Calculated properties

## CoPdSi (No. 216), lattice parameters set to IrPdSi values
PBEsol results
total magnetic moment per atom: 0.0 μB per atom

## ScMnRhPt (No. 216)
PBEsol results
total magnetic moment per atom: 1.2 μB per atom

## EuOH (R-3m), -3% biaxial strain in the (0001) plane
HSE06 results
total magnetic moment per atom: 2.0 μB per atom

## Mn2Fe2PdPt (P2/m), on the lattice of Mn2Fe2PdNi
optPBE-vdW results
total magnetic moment per atom: 2.1 μB per atom

## Sr2CuSi (R3m), on the lattice of Sr2CuGa
LDA results
total magnetic moment per atom: 0.0 μB per atom

## NaLi2Ce3S6 (C2/m)
PBEsol results
total magnetic moment per atom: 0.2 μB per atom

## PbRe2O6 (P-31m)
SOGGA results
total magnetic moment per atom: 0.2 μB per atom

## MnCuGa (P63/mmc)
mBEEF results
total magnetic moment per atom: 1.2 μB per atom

## Cu2RuBr6 (No. 148)
TM results
total magnetic moment per atom: 0.2 μB per atom

## TiAg2 (No. 65), lattice parameters set to TiRu2 values
PBEsol results
total magnetic moment per atom: 0.4 μB per atom

## Mn4Al3Si (No. 123)
LDA results
total magnetic moment per atom: 0.7 μB per atom

## MnRh2Al3 (No. 123), lattice parameters set to MnCo2Al3 values
r2SCAN+SOC results
total magnetic moment per atom: 0.3 μB per atom

## MgCrH6 (R-3)
PBEsol results
total magnetic moment per atom: 0.3 μB per atom

## Mg2ZnCo2O5 (No. 44)
PBEsol results
total magnetic moment per atom: 0.6 μB per atom

## Mn2IrIn (F-43m)
optB88-vdW results
remark: not the ground state
total magnetic moment per atom: 1.9 μB per atom

## LiCoBr4 (No. 82)
LDA results
total magnetic moment per atom: 0.0 μB per atom

## MgRuSn2O6 (No. 12)
MVS results
total magnetic moment per atom: 0.1 μB per atom

## HfVS2Te2 (No. 187), lattice parameters set to HfMoS2Te2 values
LDA (VWN) results
total magnetic moment per atom: 0.1 μB per atom

## CaMnSiCO6 (No. 146)
PBEsol results
total magnetic moment per atom: 0.5 μB per atom

## TiFeNiAl (F-43m), +3% biaxial strain in the (001) plane
LDA results
total magnetic moment per atom: 0.0 μB per atom

## Mn2Fe3 (Fmmm), at 3 GPa
PBEsol results
total magnetic moment per atom: 1.6 μB per atom

## CuAgCoBr4 (No. 82), -1.5% strain applied along the [110] axis
r2SCAN results
total magnetic moment per atom: 0.4 μB per atom

## Mn3Co4Sn (No. 139)
PBEsol results
total magnetic moment per atom: 1.6 μB per atom

## NiPtF6 (No. 148), +1.5% isotropic strain within the (10-10) plane
r2SCAN results
total magnetic moment per atom: 0.2 μB per atom
experiment: unstrained NiPtF6 (LiSbF6 type, R-3): saturation moment per atom = 0.136 μB (4.2 K, magnetization vs 1/H)